DFT results

GePbSiSn [I2_12_12_1]
functional: HISS
remark: doubtful: it includes the strain energy of another functional's geometry
energy of mixing ΔE_mix (reference states: Sn2GeSi and Pb2GeSi, both in space group I212121): -0.527 meV atom⁻¹

Ge2PbSi2Sn3 [C2]
functional: vdW-DF-C09
remark: doubtful: it includes the strain energy of another functional's geometry
energy of mixing ΔE_mix (reference states: Sn2GeSi and Pb2GeSi, both in space group I212121): 1.263 meV atom⁻¹